DFT results

| compound | space group | case | functional | remark | result |
|---|---|---|---|---|---|
| aqueous-phase hydrolysis of the Si-O linkage by H₃O⁺ in the Si(OH)₂F-OSiH₃ cluster representing SiO₂ | - | 3 further explicit waters, etchant at 1 mol/L, associative path | PBE0-D3(BJ)/SMD//B3LYP-D4 | this method missed its lab check; the change with temperature is unreliable; probably too high, as the hydronium must stay beside the bond | log10 of the Eyring rate per bond in s⁻¹ (80 °C, 1 mol/L of etchant) -1.1; log10 of the Eyring rate per bond in s⁻¹ (160 °C, 1 mol/L of etchant) -0.7 |
| free-standing (-111) slab of monoclinic (P21/c) Hf₀.₅Zr₀.₅O₂ with 6 cation layers | - | Hf and Zr in alternate planes, bare, doped with 1 Sr for Hf and 1 O vacancy per 44 Å² cell, dopants in the outermost cation layer | r2SCAN+rVV10 | not checked against measurements | mean effective coordination number of Sr 5.0; mean bond length of Sr 2.433 Å; mean Bader charge of Sr 1.64 e; shortest distance from Sr to O vacancy 1.92 Å; mean change in the bond vectors far from the dopants 0.00 Å |
| wurtzite gallium nitride | - | Mg_Ga–V_Ga center, charge -1, spin 3/2, about C1 symmetry, nucleus: Ga with 4 N at 1.89 to 1.96 Å, 1.89 Å from the atom with the most spin | r2SCAN on HSE06 geometries | - | quadrupole coupling eQVzz/h of ⁶⁹Ga -12.5 MHz; net spin on the atom (in its Voronoi cell) -0.004 electrons |
| amorphous MoO₃ slab with a surface OH density of 4.1 per nm², modeling the native oxide on molybdenum | - | reaction O-[C3H9Si]* + HfCl4 → O-HfCl3* + [C3H9Si]Cl at a full inhibitor layer of (dimethylamino)trimethylsilane (bound by SiMe3(NMe2) + H* → SiC3H9* + C2H7N; 2.7 per nm²), less one molecule per cell,, 1.46 nm² cell | HSE06-D3(BJ)//r2SCAN+rVV10 | not checked against measurements; one patch of a glass that a learned potential made | transition-state energy (relative to the separated reactants) 0.60 eV; activation barrier (from the adsorbed state) 1.69 eV; reaction energy (from the separated reactants to the adsorbed products) -0.75 eV; reaction energy (from the separated reactants to the separated products) -0.05 eV |
| AbA–BcB stacking of bilayer WSSe with its Se-W-S sheets in Se-to-Se contact | - | sites lettered from the bottom, anions in capitals, in an applied vertical field D/ε0, positive upward, atoms held fixed | LDA | not checked against measurements | out-of-plane electronic polarizability per area over ε0 (slope of the potential step against the field) 10.77 Å |
| (111) surface of platinum carrying 0.9 Cl per nm² on the terrace | - | etch step *Pt + *Cl → PtCl(g) (the Pt is an adatom, and takes Cl from the terrace), 1.07 nm² cell | r2SCAN+rVV10 | not checked against measurements; its electronic state is in doubt; the saddle may be that of another motion | activation barrier 0.22 eV; reverse barrier (from the adsorbed products) 0.58 eV |
| the gas-phase dissociative ionization e⁻ + BHCl2 → BCl2⁺ + H + 2 e⁻ | - | - | CCSD(T)//ωB97X-D3(BJ) | not checked against measurements | thermochemical threshold energy at 0 K 11.80 eV |
| the gas-phase silylation MoO2(acac)2 + Si2H6 → MoO2(SiH3)(acac) + SiH3OC(CH3)(CHC(CH3)(O)) | - | acac: acetylacetonate | r2SCAN-D4//ωB97X-D3(BJ) | not checked against measurements; a species has a lower, rearranged form | reaction enthalpy at 298 K 82.0 kJ/mol |
| Cl⁻ production by DEA to gas-phase GeCl₂(OH₂) with GeCl(OH₂) as the neutral fragment | - | - | B2GP-PLYP-D3(BJ)//ωB97X-D3(BJ) | not checked against measurements | thermochemical threshold energy at 0 K 0.64 eV |
| reaction of [Ru(NH₃)₄(H₂O)₂]²⁺ with NH₃ in water to give [Ru(NH₃)₅(H₂O)]²⁺ and H₂O | - | - | r2SCAN-D4/SMD//B3LYP-D4 with no outer waters | the same calculation in ωB97M-V/SMD missed its lab check; the method's mean absolute error on like measurements is 8.8 log units | log10 of the binding constant at 25 °C 6.9 |
| monoclinic hafnium oxide | No. 14 | C_O–C_O center, charge -1, spin 1/2, on the O site with 4 Hf at a mean 2.20 Å and the O site with 3 Hf at a mean 2.08 Å, about C1 symmetry, nucleus: C with 1 C at 1.47 Å and 3 Hf at 2.14 to 2.23 Å, part of the defect and with the most spin | r2SCAN on HSE06 geometries | in a test radical the isotropic part was over 25% off the all-electron value | isotropic ¹³C hyperfine coupling a 55.4 MHz; axial ¹³C hyperfine coupling b (A∥ = a + 2b) 34.8 MHz |
| [Zn(CH₂N₅)(H₂O)₅]⁺ in aqueous solution | - | octahedral, singlet, ligand bound by 1 ring N; ligand, in any protonation state: 5-aminotetrazolate | ωB97M-V/SMD//B3LYP-D4 with 12 explicit outer waters | - | total intrinsic atomic orbital charge on the outer waters 0.13 e |